Within DFT (r2SCAN), La2Rh4NiPtB2 (space group I4/mmm) is found to have a V/N of 15.3 A^3/atom. tetragonal BiIn$_{2}$Ni$_{4}$SbTi$_{4}$ (space group I-4) was studied in evGW0@r²SCAN, where its theoretical electronic band gap equals 0.81 eV. Within DFT (PBEsol), tetragonal HfNiPd (space group I4mm) is found to have a formation energy from the elements of -0.59 eV per atom. trigonal Nb$_{2}$V (space group P-3m1) was studied in DFT (PBEsol), where its softest optical mode frequency at q = 0 (negative if unstable) equals 130.7 1/cm, its basal-plane resistivity due to electron-phonon scattering at 300 K equals 32.27 micro-ohm cm, its e-ph resistivity at 300 K (I ∥ c) equals 29.05 micro-ohm cm, its electron-phonon interaction constant lambda equals 1.335 and its electronic mean free path at T = 300 K equals 1.823 nm. Within DFT (r2SCAN), tetragonal CdS$_{3}$Se$_{2}$Sn$_{4}$ (space group I4mm) is found to have a formation energy from the elements of -0.46 eV per atom. Within DFT (r2SCAN), Pb6ZnSTe6 (space group R3m) (remark: doubtful: the cells may differ in a second way, such as a distortion that only some of them made, so their differences needn't come from the stated change) is found to have a softest optical mode frequency at q = 0 (negative if unstable) of -30.79 1/cm. Within HSE03, tetragonal CoPdSn$_{4}$ (space group P4/mmm) is found to have an average DOS within approximately ±0.2 eV of the Fermi level of 0.356 states/eV per atom. hexagonal O$_{2}$Pd (space group P6$_{3}$mc) (ε$_{biax}$ = +0.5% in the (0001) plane) was studied in rev-vdW-DF2, where its strain-induced change in total energy equals 0.558 meV per atom and its average in-plane normal stress (+ tensile, − compressive) equals 1.695 GPa.